{"formula": "gaseous AsOBr", "case": "name: bromooxoarsenic", "xc": "binary-encounter-Bethe (BEB) theory on Hartree-Fock orbitals with an ωB97M-V threshold", "remark": "not checked against measurements", "total cross section for ionization by electron impact at 12 eV [Å²]": 0.228, "total cross section for ionization by electron impact at 15 eV [Å²]": 1.31, "total cross section for ionization by electron impact at 20 eV [Å²]": 3.31, "total cross section for ionization by electron impact at 30 eV [Å²]": 5.93, "total cross section for ionization by electron impact at 50 eV [Å²]": 7.99, "total cross section for ionization by electron impact at 70 eV [Å²]": 8.36}